Computed values

1. GeSnSSe [R3m], (11-20)-oriented surface, 8.0 Å thick film: HSE06@PBE calculated VBM–CBM gap 1.24 eV
2. BiSb3I12 [R3]: PBE+D3(BJ) calculated VBM–CBM gap 2.03 eV
3. YSn3 [Pm-3m], (111) surface, 5.3 Å film: r2SCAN+rVV10 calculated VBM–CBM gap 0.00 eV
4. In2AlSb3 [P3m1], (11-20) surface, 9.1 Å film: HSE06@PBE calculated VBM–CBM gap 1.34 eV
5. HfSnO4 [P21/m]: DFT (PBE) calculated VBM–CBM gap 2.73 eV
6. SnGeSe2 [Pmc21], two-dimensional (2D) nanosheet, number of layers: 2: HSE06@PBE calculated VBM–CBM gap 1.14 eV
7. InCu3O2 [R-3m], (0001)-oriented surface, 6.5 Å thick film: PBE+U+D3(BJ) calculated VBM–CBM gap 1.35 eV
8. W3MoTe2Se6 [Pm]: DFT (PBE) calculated VBM–CBM gap 0.00 eV
9. NiSe [R3m], (11-20) surface, 4.9 Å film: DFT (PBEsol) calculated VBM–CBM gap 0.00 eV
10. B2 HfRu, (110)-oriented surface, 13.6 Å thick film: r2SCAN meta-GGA calculated VBM–CBM gap 0.00 eV
11. TaNb2C3 [I4/mmm], (001)-oriented surface, 20.0 Å thick film: r2SCAN meta-GGA calculated VBM–CBM gap 0.00 eV
12. Ba2SrZr2SnO9 [Cmmm]: B3LYP calculated VBM–CBM gap 5.63 eV
13. CdHgSTe [P3m1], (11-20)-oriented surface, 4.4 Å thick film: HSE06 hybrid DFT calculated VBM–CBM gap 2.68 eV
14. TiNbRu4Al2 [R-3m], (10-10)-oriented surface, 3.7 Å thick film: WC calculated VBM–CBM gap 0.00 eV
15. beta-Ge3N4 [P63/m]: HSE06@PBE calculated VBM–CBM gap 3.64 eV
16. HfSSe [P3m1], two-dimensional (2D) nanosheet, number of layers: 2: HSE06@PBE calculated VBM–CBM gap 1.46 eV